HfSn2Se6 [R-3], sheet, 1 layer
functional: r²SCAN+D3(BJ)
cleavage energy: 0.29 J/m²

Bi2CsF7 [Cmmm], (100) surface, 14.5 Å film
functional: r²SCAN+SOC
remark: doubtful: it includes the strain energy of another functional's geometry
surface energy: 0.27 J/m²

Cu5NiCo6 [Pm], manganese substituting for cobalt (Mn_Co) (site 3 of 6), 1 in 12
functional: r²SCAN+rVV10
density of states within about 0.4 eV of the Fermi level: 0.683 states/eV per atom
spin polarisation near the Fermi level: -56.78 %
net spin moment of the cell: 25.3 μB
largest spin moment on one atom: 3.549 μB

InPd3 [Pm-3m], chromium substituting for indium (Cr_In), 1 in 8
functional: v2-sregTM
remark: doubtful
net spin moment of the cell: 2.283 μB

ScOCl [Pmmn], sheet, 2 layers
functional: rVV10
computed band gap: 4.18 eV

Sc6MnAs2 [P-62m], (10-10) surface, 6.2 Å film
functional: hybrid DFT (HSE06)
work function: 2.85 eV

BiIrP [P21/c]
functional: DFT (LDA)
remark: doubtful: the gap is so narrow that the bands may be crossed or inverted
computed band gap: 0.11 eV

Ga3Co6Fe [P21/m], (010) surface, 6.0 Å film
functional: hybrid DFT (HSE06)
work function: 4.47 eV

Pd4PtMg [Cmmm], (100) surface, 5.9 Å film
functional: HISS
computed band gap: 0.00 eV

Pt2Ti2Mg [P4/mbm]
functional: OFR2
remark: doubtful: it includes the strain energy of another functional's geometry
formation energy: -0.79 eV per atom

Al2GaMn [I4/mmm], (100) surface, 3.7 Å film
functional: SOGGA
density of states within about 0.2 eV of the Fermi level: 0.787 states/eV per atom
spin polarisation near the Fermi level: -70.23 %
largest spin moment on one atom: 1.406 μB

Zn8Zr3Sc [P3m1]
functional: hybrid DFT (HSE06)
density of states within about 0.4 eV of the Fermi level: 0.708 states/eV per atom

1T-PtS2 [P-3m1], Na substituting for Pt, 1 in 9
functional: rev-vdW-DF2
remark: doubtful
net spin moment of the cell: 0.481 μB
largest spin moment on one atom: 0.047 μB

Sr4ZnHg3O8 [R-3m]
functional: hybrid DFT (HSE06)
energy of mixing from SrZnO2 and SrHgO2 in the R-3m structure: 5.926 meV/atom

HfNi2Si2 [I4/mmm], Pd substituting for Si, 10% Pd
functional: rev-vdW-DF2
density of states within about 0.4 eV of the Fermi level: 0.608 states/eV per atom

SnPt4Se10 [P-3m1], neutral Se-on-Pt antisite (site 2 of 2), 45-atom cell
functional: r²SCAN+D3(BJ)
mean outward shift of the defect site's first shell of neighbours: 0.137 Å
largest shift of a host atom: 0.145 Å